DFT results

## Mg3ZnGe2O8 [R-3m]
HSE06+BSE results
refractive index at λ = 589 nm from the Bethe–Salpeter equation: 1.859